{"formula": "breaking of the Ga-As bond in a cluster model of GaAs, Ga(OH)2(H2O)-AsH2, on reaction with OH⁻ in the aqueous phase", "case": "4 additional explicit water molecules, 1 M etchant, hydrolysis", "xc": "B3LYP-D4/C-PCM", "remark": "this method missed its lab check; rough, as its top isn't a saddle; the metal has fewer neighbors than in many solids, so may react far more easily than its film; the metal may hold too few waters; ωB97M-V's barriers on metals are below measured ones", "free-energy increase ΔG at 25 °C between the two states identified by ωB97M-V as setting the barrier [kJ mol⁻¹]": 95.1}
{"formula": "aqueous cleavage of the Zn-O bond of Zn(OH)(H2O)2-OGa(OH)2(H2O) (a cluster model of an oxide of In, Ga, Zn or Sn, such as IGZO or ITO) by F⁻", "case": "plus 3 explicit H2O, etchant conc. 1 M, route beginning with attachment of the incoming group to the metal", "xc": "B3LYP-D4/C-PCM", "remark": "this method missed its lab check; the metal has fewer neighbors than in many solids, so may react far more easily than its film; the metal may hold too few waters; ωB97M-V's barriers on metals are below measured ones; forms with a further bridge, which can be much lower, were left out", "free-energy increase ΔG at 25 °C between the two states identified by ωB97M-V as setting the barrier [kJ mol⁻¹]": 34.3}
{"formula": "aqueous cleavage of the Hf-O bond of Hf(OH)3-OY(OH)2(H2O) (a cluster model of doped or mixed HfO2) by HF", "case": "plus 3 explicit H2O, etchant conc. 1 M, route beginning with attachment of the incoming group to the metal", "xc": "B3LYP-D4/C-PCM", "remark": "this method missed its lab check; the metal has fewer neighbors than in many solids, so may react far more easily than its film; the metal may hold too few waters; ωB97M-V's barriers on metals are below measured ones; forms with a further bridge, which can be much lower, were left out", "free-energy increase ΔG at 25 °C between the two states identified by ωB97M-V as setting the barrier [kJ mol⁻¹]": 51.4}
{"formula": "cleavage of the Si–Si bond in the Si cluster model Si(OH)3-SiH3 by aqueous F⁻", "case": "1 further explicit water, etchant at 1 mol/L, associative path", "xc": "B3LYP-D4/C-PCM", "remark": "this method missed its lab check; with so few waters the separated reactants lie too high, so the etchant seems too reactive", "free-energy increase ΔG at 25 °C between the two states identified by ωB97M-V as setting the barrier [kJ mol⁻¹]": 33.7}
{"formula": "HF2⁻-induced Si–N bond scission at the Si(NH2)2-NH unit of the silicon nitride model ring Si(NH2)2NH(SiH2NH) in water", "case": "3 extra explicit H2O, [etchant] = 1 M, associative pathway", "xc": "B3LYP-D4/C-PCM", "remark": "this method missed its lab check; ωB97M-V's Si-N barriers are far below those from measured etch rates", "free-energy increase ΔG at 25 °C between the two states identified by ωB97M-V as setting the barrier [kJ mol⁻¹]": 39.6}
{"formula": "the aqueous cleavage of the Si-N bond of Si(OH)3-NH2 (a cluster model of silicon nitride) by HF with H3O⁺", "case": "3 further explicit waters, etchant at 1 mol/L, its parts already together, associative path", "xc": "B3LYP-D4/C-PCM", "remark": "this method missed its lab check; ωB97M-V's Si-N barriers are far below those from measured etch rates", "free-energy increase ΔG at 25 °C between the two states identified by ωB97M-V as setting the barrier [kJ mol⁻¹]": 20.6}
{"formula": "aqueous Si-F bond hydrolysis in the halogen-etched Si model cluster Si(SiH3)3-F", "case": "neat H₂O, associative path, 3 added explicit H₂O", "xc": "B3LYP-D4/C-PCM", "remark": "this method missed its lab check", "free-energy increase ΔG at 25 °C between the two states identified by ωB97M-V as setting the barrier [kJ mol⁻¹]": 81.1}
{"formula": "wet-etch reaction in which aqueous HF2⁻ breaks the Si-Si bond of silicon modeled as a SiH2(OH)-SiH2OH cluster", "case": "3 extra explicit H2O, [etchant] = 1 M, associative pathway", "xc": "B3LYP-D4/C-PCM", "remark": "this method missed its lab check", "free-energy increase ΔG at 25 °C between the two states identified by ωB97M-V as setting the barrier [kJ mol⁻¹]": 81.4}
{"formula": "the aqueous cleavage of the Zn-O bond of Zn(OH)(H2O)2-OSn(OH)3 (a cluster model of an oxide of In, Ga, Zn or Sn, such as IGZO or ITO) by H3PO4", "case": "3 further explicit waters, etchant at 1 mol/L, a path on which the metal first binds the new group", "xc": "B3LYP-D4/C-PCM", "remark": "this method missed its lab check; the metal has fewer neighbors than in many solids, so may react far more easily than its film; the metal may hold too few waters; ωB97M-V's barriers on metals are below measured ones; forms with a further bridge, which can be much lower, were left out", "free-energy increase ΔG at 25 °C between the two states identified by ωB97M-V as setting the barrier [kJ mol⁻¹]": 11.6}
{"formula": "breaking of the Si-Ge bond in a cluster model of SiGe, SiH2(GeH3)-GeH3, on reaction with NH2O⁻ in the aqueous phase", "case": "3 extra explicit H2O, [etchant] = 1 M, associative pathway", "xc": "B3LYP-D4/C-PCM", "remark": "this method missed its lab check; ωB97M-V's barriers for Ge and SiGe are far above those from measured etch rates", "free-energy increase ΔG at 25 °C between the two states identified by ωB97M-V as setting the barrier [kJ mol⁻¹]": 76.6}
{"formula": "aqueous cleavage of the Si-Si bond of SiH2-SiH2 in the ring SiH2(SiH2)4 (a cluster model of amorphous silicon) by F⁻", "case": "3 extra explicit H2O, [etchant] = 1 M, associative pathway", "xc": "B3LYP-D4/C-PCM", "remark": "this method missed its lab check", "free-energy increase ΔG at 25 °C between the two states identified by ωB97M-V as setting the barrier [kJ mol⁻¹]": 102.8}
{"formula": "oxidation of the Si-H bond in the SiGe cluster model SiH2(GeH3)-H by aqueous peracetic acid", "case": "1 M etchant, +3 explicit H2O, multi-step oxidation", "xc": "B3LYP-D4/C-PCM", "remark": "this method missed its lab check", "free-energy increase ΔG at 25 °C between the two states identified by ωB97M-V as setting the barrier [kJ mol⁻¹]": 119.5}
{"formula": "Ge(OH)3-NHGe(OH)3 + H3O⁺ acid hydrolysis reaction (aq, Ge–N cleavage, cluster model of oxidized Ge nitride surface)", "case": "3 extra explicit H2O, [etchant] = 1 M, associative pathway", "xc": "B3LYP-D4/C-PCM", "remark": "this method missed its lab check; a lower path may exist", "free-energy increase ΔG at 25 °C between the two states identified by ωB97M-V as setting the barrier [kJ mol⁻¹]": 35.2}
{"formula": "Si–H bond breaking by F⁻ attack on Si(GeH3)2F-H in water (cluster model for SiGe)", "case": "3 extra explicit H2O, [etchant] = 1 M, associative pathway", "xc": "B3LYP-D4/C-PCM", "remark": "this method missed its lab check", "free-energy increase ΔG at 25 °C between the two states identified by ωB97M-V as setting the barrier [kJ mol⁻¹]": 107.1}
{"formula": "aqueous-phase F⁻ attack that cleaves the Si–N bond of the SiN_x model cluster Si(NH2)2F-NHSiH3", "case": "no further explicit waters, etchant at 1 mol/L, associative path", "xc": "B3LYP-D4/C-PCM", "remark": "this method missed its lab check; with so few waters the separated reactants lie too high, so the etchant seems too reactive; ωB97M-V's Si-N barriers are far below those from measured etch rates", "free-energy increase ΔG at 25 °C between the two states identified by ωB97M-V as setting the barrier [kJ mol⁻¹]": 128.2}
{"formula": "Si–H bond-breaking reaction of the model silicon cluster SiH(SiH3)2-H with OH⁻ in water", "case": "4 extra explicit H2O, [etchant] = 1 M, associative pathway", "xc": "B3LYP-D4/C-PCM", "remark": "this method missed its lab check", "free-energy increase ΔG at 25 °C between the two states identified by ωB97M-V as setting the barrier [kJ mol⁻¹]": 91.8}
{"formula": "aqueous cleavage of the Si-O bond of Si(OH)2-O in the ring Si(OH)2O(SiH2O)4 (a cluster model of SiO2) by HF2⁻", "case": "3 extra explicit H2O, [etchant] = 1 M, associative pathway", "xc": "B3LYP-D4/C-PCM", "remark": "this method missed its lab check", "free-energy increase ΔG at 25 °C between the two states identified by ωB97M-V as setting the barrier [kJ mol⁻¹]": 61.1}
{"formula": "GeF3-SiH3 + HO2⁻ reaction in aqueous solution (Ge–Si bond oxidation, SiGe cluster model)", "case": "1 M etchant, +3 explicit H2O, multi-step oxidation", "xc": "B3LYP-D4/C-PCM", "remark": "this method missed its lab check; ωB97M-V's barriers for Ge and SiGe are far above those from measured etch rates", "free-energy increase ΔG at 25 °C between the two states identified by ωB97M-V as setting the barrier [kJ mol⁻¹]": 52.6}
{"formula": "the aqueous cleavage of the Si-O bond of Si(OSiH3)(OH)2-OSiH3 (a cluster model of SiO2) by H2F3⁻", "case": "3 further explicit waters, etchant at 1 mol/L, associative path", "xc": "B3LYP-D4/C-PCM", "remark": "this method missed its lab check", "free-energy increase ΔG at 25 °C between the two states identified by ωB97M-V as setting the barrier [kJ mol⁻¹]": 64.5}
{"formula": "silicon nitride wet-etch step in which water, aided by H2SO4, cleaves the Si-N bond of the model cluster Si(NH2)3-NH2 in aqueous solution", "case": "associative route in 1 M pre-associated etchant with 3 extra explicit solvent waters", "xc": "B3LYP-D4/C-PCM", "remark": "this method missed its lab check; ωB97M-V's Si-N barriers are far below those from measured etch rates", "free-energy increase ΔG at 25 °C between the two states identified by ωB97M-V as setting the barrier [kJ mol⁻¹]": 34.3}
{"formula": "acid hydrolysis of the Si–N bond in SiH3-NHSiH3 (a cluster model of H-rich nitride or polysilazane) by H3O⁺ in aqueous solution", "case": "3 extra explicit H2O, [etchant] = 1 M, associative pathway", "xc": "B3LYP-D4/C-PCM", "remark": "this method missed its lab check; rough, as its top isn't a saddle; ωB97M-V's Si-N barriers are far below those from measured etch rates", "free-energy increase ΔG at 25 °C between the two states identified by ωB97M-V as setting the barrier [kJ mol⁻¹]": 35.5}
{"formula": "aqueous Si-Si bond oxidation reaction SiH2F-SiH3 + H2O2 (cluster model of silicon)", "case": "1 M etchant, +3 explicit H2O, multi-step oxidation", "xc": "B3LYP-D4/C-PCM", "remark": "this method missed its lab check", "free-energy increase ΔG at 25 °C between the two states identified by ωB97M-V as setting the barrier [kJ mol⁻¹]": 77.7}
{"formula": "HF attack on a GeF3-SnH3 cluster representing GeSn with Ge–Sn bond rupture in aqueous medium", "case": "3 extra explicit H2O, [etchant] = 1 M, associative pathway", "xc": "B3LYP-D4/C-PCM", "remark": "this method missed its lab check", "free-energy increase ΔG at 25 °C between the two states identified by ωB97M-V as setting the barrier [kJ mol⁻¹]": 216.3}
{"formula": "aqueous cleavage of the Sn-O bond of Sn(CH3)(OH)2-OSn(OH)2CH3 (a cluster model of a tin-oxo resist) by acetic acid", "case": "plus 3 explicit H2O, etchant conc. 1 M, route beginning with attachment of the incoming group to the metal", "xc": "B3LYP-D4/C-PCM", "remark": "this method missed its lab check; rough, as its top isn't a saddle; the metal has fewer neighbors than in many solids, so may react far more easily than its film; the metal may hold too few waters; ωB97M-V's barriers on metals are below measured ones; forms with a further bridge, which can be much lower, were left out", "free-energy increase ΔG at 25 °C between the two states identified by ωB97M-V as setting the barrier [kJ mol⁻¹]": 30.5}
{"formula": "NH3 attack on a Hf(OH)3-OHf(OH)3 cluster representing HfO2 with Hf–O bond rupture in aqueous medium", "case": "plus 3 explicit H2O, etchant conc. 1 M, route beginning with attachment of the incoming group to the metal", "xc": "B3LYP-D4/C-PCM", "remark": "this method missed its lab check; the metal has fewer neighbors than in many solids, so may react far more easily than its film; the metal may hold too few waters; ωB97M-V's barriers on metals are below measured ones; forms with a further bridge, which can be much lower, were left out", "free-energy increase ΔG at 25 °C between the two states identified by ωB97M-V as setting the barrier [kJ mol⁻¹]": 56.6}
{"formula": "aqueous Si(SiH3)3–Cl + H3O⁺ acid hydrolysis reaction (Si–Cl cleavage, cluster model of Si following a halogen etch)", "case": "3 extra explicit H2O, [etchant] = 1 M, associative pathway", "xc": "B3LYP-D4/C-PCM", "remark": "this method missed its lab check; probably too high, as the hydronium must stay beside the bond", "free-energy increase ΔG at 25 °C between the two states identified by ωB97M-V as setting the barrier [kJ mol⁻¹]": 89.4}
{"formula": "breaking of the silicon–oxygen bond of Si(OH)3–OB(OH)2, a molecular model of borosilicate glass, by solvent water with the aid of H3PO4", "case": "3 extra explicit H2O, [etchant] = 1 M, associative pathway", "xc": "B3LYP-D4/C-PCM", "remark": "this method missed its lab check", "free-energy increase ΔG at 25 °C between the two states identified by ωB97M-V as setting the barrier [kJ mol⁻¹]": 67.9}
{"formula": "the aqueous cleavage of the Ga-Sb bond of GaCl2(H2O)-SbH2 (a cluster model of GaSb) by H3PO4", "case": "3 further explicit waters, etchant at 1 mol/L, direct path with no adduct", "xc": "B3LYP-D4/C-PCM", "remark": "this method missed its lab check; a lower path may exist; the metal has fewer neighbors than in many solids, so may react far more easily than its film; the metal may hold too few waters; ωB97M-V's barriers on metals are below measured ones", "free-energy increase ΔG at 25 °C between the two states identified by ωB97M-V as setting the barrier [kJ mol⁻¹]": 121.5}
{"formula": "breaking of the Si-O bond in a cluster model of SiO2, Si(OSiH3)2(OCH3)-OSiH3, on reaction with HF2⁻ in the aqueous phase", "case": "3 extra explicit H2O, [etchant] = 1 M, associative pathway", "xc": "B3LYP-D4/C-PCM", "remark": "this method missed its lab check", "free-energy increase ΔG at 25 °C between the two states identified by ωB97M-V as setting the barrier [kJ mol⁻¹]": 72.0}
{"formula": "the aqueous cleavage of the Hf-O bond of Hf(OH)2F-OHf(OH)3 (a cluster model of HfO2) by H2O2 (keeping its O-O bond)", "case": "3 further explicit waters, etchant at 1 mol/L, a path on which the metal first binds the new group", "xc": "B3LYP-D4/C-PCM", "remark": "this method missed its lab check; the metal has fewer neighbors than in many solids, so may react far more easily than its film; the metal may hold too few waters; ωB97M-V's barriers on metals are below measured ones; forms with a further bridge, which can be much lower, were left out", "free-energy increase ΔG at 25 °C between the two states identified by ωB97M-V as setting the barrier [kJ mol⁻¹]": 43.5}
{"formula": "aqueous cleavage of the Si-N bond of SiCl(OH)2-NHSiH3 (a cluster model of nitride with leftover Cl) by water", "case": "neat H₂O, associative path, 3 added explicit H₂O", "xc": "B3LYP-D4/C-PCM", "remark": "this method missed its lab check; ωB97M-V's Si-N barriers are far below those from measured etch rates", "free-energy increase ΔG at 25 °C between the two states identified by ωB97M-V as setting the barrier [kJ mol⁻¹]": 61.5}
{"formula": "breaking of the Sn-O bond in a cluster model of SnO2, Sn(OH)3-OSn(OH)3, on reaction with OH⁻ in the aqueous phase", "case": "3 additional explicit water molecules, 1 M etchant, hydrolysis", "xc": "B3LYP-D4/C-PCM", "remark": "this method missed its lab check; the metal has fewer neighbors than in many solids, so may react far more easily than its film; the metal may hold too few waters; ωB97M-V's barriers on metals are below measured ones; forms with a further bridge, which can be much lower, were left out", "free-energy increase ΔG at 25 °C between the two states identified by ωB97M-V as setting the barrier [kJ mol⁻¹]": 43.4}